alpha-cristobalite SiO₂ (101) surface carrying 4.9 × 10¹⁴ single silanols/cm², band of the rock of CH3 bonded to C (mixed with the Si-O stretch of O bonded to Al and Si; the 2nd highest in wavenumber of 5 such; 3 modes per cell) at the reacting site after the step O-SiMe3* + [AlMe2(OiPr)]2 → O-Al2Me3(OiPr)2* + SiMe4 (earlier: SiMe3(NMe2) binds at O-H and loses NMe2 as HNMe2), cell covering 1.6 square nanometres; r2SCAN+rVV10 (remark: not checked against measurements; the product may have lower forms); infrared intensity (per cell, field normal to the surface): 230 km/mol